At the r²SCAN level, NH4AlGeO4 in Cc shows a bulk modulus B_0 of 63 GPa.

According to r²SCAN, Ni2MgGe in Fm-3m, #225 has an atomic volume of 12.5 Å^3/atom.

According to r²SCAN+rVV10, Cs3TaSb8 in C2 has a calculated E_g^dir of 1.47 eV.

According to Eliashberg theory (on r²SCAN's linear response, with PBEsol's spin-orbit correction), ordered Hf0.5Ti0.5N in I4_1/amd, #141 (spin-orbit: if heavy) has a ξ_clean (r²SCAN, incl. spin-orbit coupling correction, if any) of 32 nm, a r2SCAN pairing gap variation over the Fermi surface, with spin-orbit correction if any of 38 % and a λ × mean-squared phonon energy from r2SCAN (SOC correction included, if any) of 1089 meV².